First-principles data

Crystal, Space group, System, Theory, Remark, Result
Pb3SnSe4, I4/mmm, -, HSE12s, doubtful: the gap is so narrow that the bands may be crossed or inverted, computed direct band gap 0.143 eV
tetragonal intermetallic RhPdIn2, "P4/mmm, No. 123", P4/mmm starting geometry (form 1), HISS, -, N(E) within ~0.4 eV of EF 0.310 states/eV per atom
triclinic C8H8O2Te2, "P-1, No. 2", (001) in-plane biaxial strain of -1%, HSE06+D3, -, longest Te bond length in the first coordination shell 2.121 Å
trigonal NiLaO6I, "P312, No. 149", -, mBEEF, -, enthalpy of formation -1.8 eV/atom
trigonal lead yttrium molybdenum oxide Pb3Y2MoO9, "P-3m1, No. 164", -, HSE, -, computed direct band gap 3.461 eV
rhombohedral InCd2SbO6, "R3, No. 146", -, r²SCAN, -, enthalpy of formation -1.6 eV/atom
K2Ti2O5, C2/m, -, r²SCAN, -, computed direct band gap 3.787 eV
trigonal Al4Ga2AsSb5, "P3m1, No. 156", -, GAM, -, elastic stiffness c44 27.12 GPa; Poisson's ratio (Voigt–Reuss–Hill average) 0.224; empirical-model Hv 4.508 GPa; longitudinal wave velocity of the polycrystalline aggregate 4.413 km/s; polycrystalline transverse sound velocity 2.631 km/s; θD^el 279.4 K
rhombohedral Mn2HgGeO6, "R3, No. 146", -, GGA-PBEsol, -, net magnetic moment μ 0.2 μ_B/atom
Yb2AgAuIn4, Amm2, -1.5% uniaxial strain along [010], r²SCAN, -, a 7.581 Å; unit cell dimension b 4.532 Å; c 10.84 Å; mass per unit volume 9.904 g/cm^3; mean nearest-neighbour distance 2.901 Å; shortest Ag–X distance (X in the first shell) 2.828 Å
hexagonal intermetallic LuNi5, "P6/mmm, No. 191", "uniaxial ε_[0001] = +3%, ε⊥ = 0", HSE, doubtful, strain energy Es 9.053 meV/atom; longitudinal stress in uniaxial tension (+) or compression (−) 6.887 GPa
rhombohedral nickel aluminum fluoride NiAlF6, "R-3, No. 148", -, GGA-PBEsol, doubtful, mean atomic volume 11 Å^3/atom
monoclinic francium silver copper selenide FrAg2CuSe2, "C2/m, No. 12", -, GGA-PBEsol, -, reciprocal of the direction-averaged inverse hole effective mass 0.552 mₑ; polycrystalline shear modulus in the Voigt-Reuss-Hill approximation 7.84 GPa; Young's modulus E in the Hill approximation 19.95 GPa; Poisson's ratio (Voigt–Reuss–Hill average) 0.272; longitudinal wave velocity of the polycrystalline aggregate 2.095 km/s
monoclinic intermetallic Pd8Zn3, "C2/m, No. 12", -, r²SCAN, -, avg. NN distance at the Zn site (12 neighbors) 2.744 Å
orthorhombic intermetallic Mo2Co5Rh, "Amm2, No. 38", (010) in-plane biaxial strain of +1%, HSE, -, N(E) within ~0.2 eV of EF 0.434 states/eV per atom; spin polarization P close to the Fermi level 32.87 %; largest local magnetic moment (spin contribution) 1.746 μB
orthorhombic intermetallic Cu2InSn, "Pmmn, No. 59", initial structure: P21/m, r2SCAN+SOC, -, N(E) within ~0.2 eV of EF 0.328 states/eV per atom; energy difference ΔE with respect to the Pmmn phase 0.00 meV/atom
Ca5Au4Al, P4/mmm, -, SevenNet-0 (machine-learned potential), -, lowest ω_opt(Γ) (< 0 if imaginary) 26.90 cm-1
cubic vanadium cobalt germanide VCo2Ge, "Fm-3m, No. 225", -, r²SCAN, -, enthalpy of formation -0.3 eV/atom
cubic lanthanum aluminum fluoride LaAlF6, "Fm-3m, No. 225", "uniaxial ε_[110] = +2%, ε⊥ = 0", AM05, -, strain energy Es 2.746 meV/atom; longitudinal stress in uniaxial tension (+) or compression (−) 2.364 GPa
tetragonal rubidium nickel oxide Rb3NiO2, "P4_2/mnm, No. 136", -, r²SCAN, -, largest local magnetic moment (spin contribution) 0.857 μB
rhombohedral rubidium uranium fluoride RbUF6, "R-3, No. 148", -, HSE, -, polycrystalline shear modulus in the Voigt-Reuss-Hill approximation 5.65 GPa; Young's modulus E in the Hill approximation 14.04 GPa; elastic stiffness c11 23.53 GPa; elastic stiffness c12 8.28 GPa; elastic stiffness c13 2.57 GPa; elastic stiffness c33 13.13 GPa
TaPd8, I4/mmm, -, r²SCAN, -, N(E) within ~0.2 eV of EF 0.697 states/eV per atom
AgAuCdSiS4, I-4, -, GAM, -, computed direct band gap 1.023 eV
tetragonal SnCs2Cl3Br, "I4mm, No. 107", -, r²SCAN, -, computed direct band gap 1.738 eV
AlB2-type MoB2, -, (11-20) in-plane biaxial strain of -1.5%, GGA-PBEsol, -, N(E) within ~0.2 eV of EF 0.470 states/eV per atom; ⟨vF⟩ 6.724 10⁵ m/s; strain energy Es 8.047 meV/atom; mean in-plane normal stress in the tension-positive convention -10.20 GPa
monoclinic cesium potassium rubidium sulfide Cs2KRbS6, "Cm, No. 8", -, MS0, -, reciprocal of the direction-averaged inverse hole effective mass 3.659 mₑ
monoclinic GaAl3Ge4Se4, "Pm, No. 6", -, rVV10, -, mean atomic volume 25 Å^3/atom
monoclinic CdClI, "P2_1/m, No. 11", +3.6% [001] uniaxial strain, rev-vdW-DF2, -, electron effective mass m* 0.28 mₑ
MgHgS2, P3m1, -, PET-MAD-S 1.6 (machine-learned potential), -, mean atomic volume 24 Å^3/atom
orthorhombic C4H6I2N2Zn, "Cmcm, No. 63", at a pressure of 2 GPa, RS-DDH, -, computed band gap Eg 6.2 eV
orthorhombic titanium iridium silicide TiIrSi, "Pnma, No. 62", "uniaxial ε_[001] = +1%, ε⊥ = 0", r²SCAN, -, mean nearest-neighbour distance 2.498 Å; shortest Ti–X distance (X in the first shell) 2.705 Å; longest Ti bond length in the first coordination shell 2.917 Å
rhombohedral intermetallic TiMo2Ni, "R-3m, No. 166", -, r2SCAN+rVV10, -, enthalpy of formation 0.3 eV/atom